First-principles data

We ran BLYP on monoclinic Hf10PbSi [C2/m, No. 12] (remark: doubtful: it includes the strain energy of another functional's geometry) and found that its ΔHf is 0.00 eV/atom.

When tetragonal Ti2TaMo3 [P4mm, No. 99] is calculated with PET-OMat-S (machine-learned potential), the ΔHf is -0.10 eV/atom.

We ran HISS on rhombohedral cobalt hexafluorozirconate [R-3, No. 148] (pressure: 3 GPa) and found that its maximum site-projected spin moment is 2.751 Bohr magnetons.

We ran HSE12s on orthorhombic Sc9NiPd2 [Immm, No. 71] and found that its density of states N(E) averaged over approximately EF ± 0.4 eV is 0.800 states/eV per atom and its excess enthalpy over a mechanical mixture of Immm Sc3Ni and Immm Sc3Pd is 5.252 meV per atom.

We ran PBEsol on monoclinic ScBiO4 [C2/c, No. 15] (using the YBiO4 cell parameters) and found that its lowest zone-center optical phonon frequency (negative if imaginary) is 87.16 cm-1.

Experimentally, unstrained ZrSe3 (ZrSe3 type, P21/m) has an optical gap of 1.25 eV. We ran HSE06+D3(BJ) on monoclinic zirconium triselenide [P21/m, No. 11] (-2% uniaxial deformation along [010]) and found that its computed VBM–CBM gap is 0.46 eV.

When monoclinic Sn2Si3Ge3 [Pm, No. 6] is calculated with PBEsol, the Vickers hardness predicted by an empirical model is 6.288 GPa, the isotropic aggregate VP is 5.146 km s⁻¹, the S-wave velocity of the polycrystalline material is 3.017 km s⁻¹ and the Debye temperature from elastic wave velocities is 342.9 K.

We ran r2SCAN on cubic beryllium telluride [F-43m, No. 216] (-1.5% uniaxial deformation along [110]) and found that its E_strain is 1.782 meV per atom and its tension-positive uniaxial stress is -1.681 GPa.

We ran LDA on rhombohedral Sn2AsTe [R-3m, No. 166] and found that its lowest zone-center optical phonon frequency (negative if imaginary) is 45.67 cm-1.

We ran PBEsol on monoclinic Au2Te2S [C2/m, No. 12] and found that its Debye temperature from elastic wave velocities is 103.1 K.

When CaTi2O4-type magnesium aluminate (+0.5% uniaxial deformation along [001]) is calculated with rigid-ion Morse (force field), the E_strain is 0.197 meV per atom and the tension-positive uniaxial stress is 1.503 GPa.

We ran PBEsol on tetragonal BaCaSi4 [I-4m2, No. 119] and found that its cell volume per atom is 22.3 Å³ per atom.